Calculated properties

compound; space group; case; theory; mass that it can give off as O2 [%]
CaSb2O4; I4/mmm; species: O2, start: crystal; r2SCAN+rVV10; 18.4